Calculated properties

The band of the wag of CH2 bonded to two C (mixed with the wag of CH2 bonded to C and N; bend of OH bonded to Si; the higher in wavenumber of 2 such; one mode per cell) at the reacting site after the step O-H* + SiMe3(NC4H8) → O-SiMe2(NC4H8)* + CH4 on α-cristobalite SiO2(101) with a single-silanol density of 4.9 nm⁻² (supercell cross-section 1.6 nm²) was studied in rev-vdW-DF2 (remark: not checked against measurements; the product may have lower forms), where its out-of-plane IR intensity per cell equals 0.5 km/mol.
hydrogen interstitial (H_i) in a-In-Ga-Zn-O with In:Ga:Zn = 2:1:1 (simulation cell of 171 atoms, sample ID 6) was studied in HSE06 + transition-state theory with r2SCAN prefactors (remark: a learned potential made the glass; the activation energy is too high, to judge by measurements), where its defect diffusivity at 100 °C in charge state +1, as log10(D in cm²/s) equals -17.0.
Ni(CO)4 adsorbed on Al-terminated NiAl(100) was studied in r2SCAN+rVV10//rev-vdW-DF2 (remark: the same calculation in rev-vdW-DF2 missed its lab check on binding energies; some starts fell apart, so it may be short-lived), where its adsorption free energy in the harmonic approximation at 200 °C and 10 Pa equals -1.01 eV, its adsorption free energy in the harmonic approximation at 300 °C and 10 Pa equals -0.71 eV and its adsorption free energy in the harmonic approximation at 400 °C and 10 Pa equals -0.41 eV.
Within LC-ωPBE-D3(BJ)/SMD//B3LYP-D4, Si–Si bond cleavage in the silicon cluster model SiH(SiH3)(OH)-SiH3 by OH⁻ in the presence of N(CH3)4⁺ in aqueous solution (3 extra explicit H2O, [preassociated etchant] = 1 M, associative mechanism) (remark: this method missed its lab check; the change with temperature is unreliable) is found to have a log10 of the pseudo-first-order Eyring rate constant per bond in s⁻¹ at 80 °C and 1 mol/L preassociated etchant of 4.9.
The reaction Sn-O + CH3OH → Sn-OCH3 + H-O of one molecule with one Sn-O bond in a-SnO2 (initial state with the molecule next to one 1.93 Å bond chosen for a low-lying TS, where the attacked Sn has 5 O neighbors and the leaving O has 2 Sn, at 141° to that bond) was studied in r2SCAN+rVV10 (remark: a learned potential made the glass; other bonds change too), where its net Bader charge of the tin atom under attack equals 2.55 e, its atoms-in-molecules (AIM) net charge of the leaving oxygen equals -1.26 e, its Bader effective charge of the O atom originating from the molecule equals -1.22 e and its Bader charge on the transferred H atom equals 0.67 e.
Within HSE06 on r2SCAN geometries, an O atom (bonded to 2 In and 2 Ga; 3.29 Å from the defect) at an O vacancy holding one H (charge +1; as H on metal; the missing O was bonded to 1 In, 1 Ga and 2 Zn; nearest metals Zn at 1.9 Å, Zn at 1.9 Å, In at 2.2 Å, Ga at 2.5 Å and Ga at 3.6 Å) in amorphous In-Ga-Zn oxide (In:Ga:Zn = 1:4:1) (remark: such values missed their lab check; a learned potential made the glass) is found to have an oxygen-17 quadrupolar coupling C_Q of -2.52 MHz.
Within hybrid DFT (HSE06), the (C(O)–Ga(Zr)) defect complex in monoclinic zirconia (charge +2, spin 1/2, on the O site with 3 Zr at a mean 2.09 Å, about C1 symmetry, nucleus: Ga with 1 C at 1.90 Å and 4 O at 1.93 to 2.04 Å, part of the defect, 1.9 Å from the atom with the most spin) is found to have a nuclear quadrupole coupling constant (NQCC) of gallium-69 of -29.1 MHz, an EFG asymmetry parameter η of 0.79, a net spin within the atom's Voronoi cell of 0.033 electrons, an atomic s spin population ρs (PAW sphere) of 0.016 electrons, a l = 1 component of the spin population in the atom's PAW sphere of 0.015 electrons and a d contribution to the site's PAW-sphere spin magnetisation of 0.008 electrons.
Within r2SCAN on HSE06 geometries, the (Zn(Ga)–V(Ga)) defect complex in α-gallium nitride (charge -1, spin 3/2, about C1 symmetry, nucleus: Ga with 4 N at 1.93 to 1.95 Å, 3.86 Å from the atom with the most spin) (remark: the isotropic part lacks core polarization; in a test radical the isotropic part was over 25% off the all-electron value) is found to have a Fermi contact term for ⁶⁹Ga of -33.3 MHz and a Ga-69 dipolar hyperfine constant A_dip (A∥ = A_iso + 2A_dip) of -0.35 MHz.
Within r2SCAN+rVV10 with HSE06 band edges, the Ar(i) defect in CdI2-type hafnium disulfide (dopant-favourable growth limit, μ_Ar − μ_Ar(elemental) = 0 eV) (remark: a lower state may be missing; not converged with the cell's size; not checked against measurements) is found to have a formation energy in the +2 charge state with the Fermi level at the valence band maximum of 2.31 eV, a formation energy in the 0 charge state with the Fermi level at the valence band maximum of 2.91 eV and a defect formation energy at mid-gap of 2.91 eV.
Within harmonic transition-state theory on optB88-vdW//rev-vdW-DF2, the reaction CCH2CHCCCHCHC* + O* → CCHCHCCCHCHC* + OH* on the Ir(100) surface (remark: the same calculation in rev-vdW-DF2 missed its lab check on barriers; a much lower path may exist) is found to have a log10 of the forward rate coefficient in s⁻¹ per surface site at 200 °C, for unit coverages of the reactants of 1.2, a log10 of the forward rate coefficient in s⁻¹ per surface site at 300 °C, for unit coverages of the reactants of 3.4, a log10 of the forward rate coefficient in s⁻¹ per surface site at 400 °C, for unit coverages of the reactants of 4.9 and a log10 of the reverse rate constant in s⁻¹ at 300 °C, per site at unit coverages of 1.8.
HfCp(NMe2)3 adsorbed on bare Pd(111) (coverage 0.95 per nm², intact) was studied in vdW-DF2, where its shortest N-Pd bond length between adsorbate and surface equals 2.34 Å.
Ga/graphene (single adatom) was studied in transition-state theory on rev-vdW-DF2 with r2SCAN+rVV10's prefactor (remark: the same calculation in r2SCAN+rVV10 missed its lab check on barriers; only a scale, as the barrier is under 3 kT), where its Γ_hop per path in the easiest direction at 100 °C equals 9.5e+10 s⁻¹, its Γ_hop per path in the easiest direction at 250 °C equals 2.1e+11 s⁻¹ and its Γ_hop per path in the easiest direction at 400 °C equals 3.3e+11 s⁻¹.
Within transition-state theory with Eckart tunneling on ωB97M-V//ωB97X-D3(BJ), the gas-phase reaction of RuF5 with CH3CH(CH3)OH to form Ru(CH3CH(CH3)O)F4 by proton transfer and HF elimination (remark: this method missed its lab check on rates; in ωB97M-V at 300 °C it's limited by collisions, so only an upper bound; overstated, as the saddle lies below the reactants) is found to have a log10 of the reaction efficiency k/k_coll at 100 °C in the high-pressure limit of 0.0, a log10 of the reaction efficiency k/k_coll at 200 °C in the high-pressure limit of 0.0, a log10 of the reaction efficiency k/k_coll at 300 °C in the high-pressure limit of 0.0 and a log10 of the reaction efficiency k/k_coll at 400 °C in the high-pressure limit of 0.0.
The Ta(i) defect in cubic boron arsenide [F-43m] (most stable configuration on the diffusion path) was studied in hybrid DFT (HSE06) (remark: a rival form or path lies close; not checked against measurements), where its algebraically smallest eigenvalue of Pij, the elastic dipole tensor, in the 0 charge state (positive if the crystal expands) equals 13.2 eV, its intermediate principal elastic dipole component, charge 0 (sign convention: positive = expansive) equals 13.2 eV and its maximum eigenvalue of the elastic dipole tensor Pij for q = 0 (positive = expansive) equals 36.3 eV.
the gas-phase dissociative electron attachment e⁻ + HfCl2(OMe)2 → HfCl2(OMe)⁻ + OCH3 was studied in CCSD(T)//ωB97X-D3(BJ) (remark: not checked against measurements), where its thermochemical onset at 0 K equals 4.27 eV.
An O atom (neighbours Ga at 1.87 Å (which has 5 O), In at 2.03 Å (5 O), In at 2.03 Å (6 O)) in amorphous mixed oxide of indium, gallium and zinc in the atomic proportions 3:1:1 (defect-free, melt-quenched sample 7, broadened by 1 eV, energy scale aligned to the experimental peak of ZnO) was studied in r2SCAN with a full core hole (remark: such values missed their lab check; a learned potential made the glass), where its O K-edge XAS peak position (5th of 5 peaks) equals 546.7 eV.
Sn-on-Zn substitutional defect near the amorphous Al2O3/amorphous InGaZn4O7 heterointerface (2.7 Å deep in the a-InGaZn4O7 layer measured from interface 2, bonded to 4 O) was studied in DFT (r2SCAN) (remark: one site in one model; one charge is only metastable; the glass itself may hold the carrier; the same calculation in HSE06 missed its lab check), where its thermodynamic transition level ε(+2/+1) relative to the valence band maximum of amorphous InGaZn4O7 equals 2.12 eV.
Within hybrid DFT (HSE06), the (F(O)–H(i)) defect complex in θ-alumina [C2/m] (charge +1, spin 1/2, on the O site with 3 Al at a mean 1.83 Å, about C1 symmetry, nucleus: H with 1 O at 1.44 Å, part of the defect and with the most spin) (remark: this charge is never the stable one) is found to have a ¹H HFC Axx (principal value of smallest magnitude) of 769 MHz, an intermediate-magnitude principal value of the ¹H hyperfine tensor of 781 MHz and a ¹H A-tensor principal component of greatest magnitude of 810 MHz.
Within HSE06 on r2SCAN+rVV10 geometries, ZrO2 in the polar orthorhombic (Pca2₁) phase with anion-site N (3.12%) and compensating vacancies on 1.56% of the O sites ((001) film at -2% biaxial strain, Zr32O61N2 cell, lowest unconstrained path found for polarization reversal in 32 formula units) (remark: not checked against measurements) is found to have a polarisation switching barrier of 28.8 meV per formula unit.
Al(CH3)I2 adsorbed on Al-terminated D023-ZrAl3(110) was studied in r2SCAN+rVV10//rev-vdW-DF2 (remark: the same calculation in rev-vdW-DF2 missed its lab check on binding energies; some starts fell apart, so it may be short-lived), where its adsorption free energy in the harmonic approximation at 200 °C and 10 Pa equals -0.67 eV, its adsorption free energy in the harmonic approximation at 300 °C and 10 Pa equals -0.39 eV and its adsorption free energy in the harmonic approximation at 400 °C and 10 Pa equals -0.11 eV.
In migration by the vacancy mechanism in Re [P63/mmc] (on Re's site, paired with a vacancy of Re) was studied in DFT (r2SCAN) (remark: this method missed its lab check on differences between solutes), where its activation energy of diffusion with equilibrium vacancies equals 4.72 eV and its diffusion activation energy at constant vacancy concentration equals 1.47 eV.
An ordered monolayer of the phosphonic acid C6H7O3P (R-PO(OH)2 → RPO3* + H2, R = phenyl) on pristine (111) facet of Rh was studied in optB88-vdW on rev-vdW-DF2 geometries (remark: this kind of calculation missed its lab check), where its packing density with the lowest energy per molecule among 3.22, 4.02 and 4.6 equals 4.02 molecules/nm².
Within TASK, interstitial Na near the interface of SiO2 on Si3N4 (4.4 Å into the amorphous Si3N4 from interface 2, bonded to 4 N at charge +1, bonded to 4 N at charge -1) (remark: one site in one model; shallow levels aren't counted) is found to have a stable charge state at the VBM of amorphous Si3N4 of 1 e and a stable defect charge for the Fermi level at the bottom of the conduction band of amorphous Si3N4 of -1 e.
Within r2SCAN on HSE06 geometries, the (Sc(Al)–Si(Al)) defect complex in wurtzite aluminum nitride [P6_3mc] (charge 0, spin 1/2, about C1 symmetry, nucleus: Sc with 4 N at 2.05 to 2.13 Å, part of the defect and with the most spin) (remark: transition-metal guests' couplings missed their lab check; the orbital term is left out, and may be large) is found to have an isotropic ⁴⁵Sc hyperfine coupling constant A_iso of 97.7 MHz and a b(⁴⁵Sc) (where A∥ = a + 2b) of 34.7 MHz.